First-principles data

WTiV2O8 (P2/m); DFT-PBE; volume 10.7 Å³/atom
hexagonal CeIr5 (P6/mmm); LAK; computed band gap 0.00 eV; vs expt.: band gap 0 eV (a metal, no gap)